Computed values

With DFT (r2SCAN), we obtain for Tc₂H (P3̄1m) a total magnetic moment per atom of 0.00 μB per atom.
Calculations on SrCuBi (P63/mmc) with hybrid DFT (HSE06) yield a computed Eg (direct) of 0.14 eV, a mass density of 7.14 g cm⁻³ and an energy above the convex hull of competing phases of -53 meV atom⁻¹.